Simulation summary

| Crystal | Symmetry | System | Functional | Remark | Result |
|---|---|---|---|---|---|
| nickel | Fm-3m | unsupported 0.69-nm-thick nanosheet with (100) faces, made, 4-layer slab at 300 K, current in the [011] direction | r2SCAN on rescaled PBEsol geometries | not checked against measurements | width-normalised ballistic conductance for a chemical potential shift of -0.2 eV 14.7 G₀/nm; width-normalised ballistic conductance for a chemical potential shift of -0.1 eV 14.7 G₀/nm; width-normalised ballistic conductance for a chemical potential shift of +0.1 eV 14.0 G₀/nm; width-normalised ballistic conductance for a chemical potential shift of +0.2 eV 13.7 G₀/nm |
| RuCl4 on Ru/Si-terminated RuSi(110) (CsCl type) with 12.3 H/nm² precoverage | - | in-plane cell area 0.97 nm² | rev-vdW-DF2 | the surface itself rearranges; the layer rearranges into a higher form than its reference, and a lower one may exist | net Bader charge of the adsorbate -1.43 e; change in surface work function after adsorption 0.07 eV; ω_max of the adsorbate (harmonic) 320 cm-1 |
| Zn at the coincidence interface of Cu(111) with Ta-terminated rock-salt TaN(111) | - | one solute atom per 0.72 nm², matched at 13:9 surface cells, rotated by 13.9°, TaN strained by -2.3% and -2.3% | r2SCAN | this method missed its lab check; an idealized interface, with no sites tried inside the TaN; the partner has distorted; the conductor would break within itself first | Rice-Wang strengthening energy per solute atom (positive = strengthening, negative = embrittling), solute remaining on the TaN surface -0.21 eV; shift in the work of separation per unit interface area due to segregation, for cleavage leaving the solute on TaN -0.05 J/m^2 |
| (110) face of bare tantalum | - | ordered monolayer of the carboxylic acid C5H10O2 (R-COOH → RCOO* + ½ H2, R = butyl), surface density 5.21 molecules per nm², 2 in each cell | BEEF-vdW on rev-vdW-DF2 geometries | not checked against measurements; a carboxylate has bent over, and binds through its carbon too | ΔE_rxn per molecule (vs uncoated surface + gas, negative if favourable) -2.86 eV |
| α-aluminium oxide | R-3c | complex of a Hf atom occupying an Al lattice site and a Zr atom occupying an Al lattice site (HfAl–ZrAl), charge +1, spin 1/2, about C3 symmetry, nucleus: Zr with 6 O at 2.02 to 2.18 Å, part of the defect and with the most spin | DD-PBE0 on HSE06 geometries | not checked against measurements | e²qQ/h (⁹¹Zr) -16.8 MHz |
| α-cristobalite SiO2(101) with 4.9 single silanols per nm² | - | band of the Si-O stretch of O bonded to Hf and Si (mixed with the Hf-O stretch of O bonded to Hf and Si; one mode per cell) at the reacting site before the step O-HfBr3* + H2S → O-HfBr2(SH)* + HBr (earlier: HfBr4 binds at O-H and loses Br as HBr), 1.6 nm² cell | rev-vdW-DF2 | - | average length of the stretching bonds 1.632 Å |
| amorphous In-Ga-Zn oxide (In:Ga:Zn = 2:1:1) | - | O atom (bonded to 2 In and 2 Ga; to 2 In and 1 Ga without the defect; 2.93 Å from the defect) at an O vacancy with one H 2.9 Å away (charge -1; as H on metal; the missing O was bonded to 2 In, 1 Ga and 1 Zn; the metals nearest to the vacant site are Ga at 1.6 Å, In at 1.9 Å, Zn at 2.3 Å, In at 2.3 Å and Zn at 3.0 Å) | HSE06 on r2SCAN geometries | such values missed their lab check; a learned potential made the glass; it may ionize in a larger cell; metals trap two of the electrons, and in HSE06 such forms are almost never as stable as charge +1 | electric quadrupole coupling constant C_Q of the O-17 nucleus -2.43 MHz |
| a-In-Ga-O (cation ratio In:Ga = 3:1) | - | H atom (neighbours In at 1.74 Å (which has 4 O), In at 2.32 Å (5 O); nearest O at 2.40 and 2.62 Å) at an O vacancy holding one H (charge -1; as H on metal; the missing O was bonded to 4 In; nearest metals In at 1.7 Å, In at 2.3 Å, In at 2.4 Å, In at 2.7 Å and In at 3.2 Å) | LAK on r2SCAN geometries | such values missed their lab check, which had only other elements; a learned potential made the glass; it may ionize in a larger cell; metals trap two of the electrons, and in HSE06 such forms are almost never as stable as charge +1 | C_Q(²H) 0.053 MHz; EFG tensor asymmetry 0.38 |